{"compound": "[Rh(C3H4N2)(H2O)5]3+ (solvent: water)", "system": "octahedral, singlet, ligand bound by 1 ring N, protonated at ring N; ligand, in any protonation state: imidazole", "method": "ωB97M-V/SMD//B3LYP-D4 with no outer waters", "Rh–N(ring) WBI": 0.54, "smallest WBI between Rh and a coordinated water molecule": 0.27, "highest Wiberg bond index (WBI) between Rh and a coordinated water molecule": 0.36}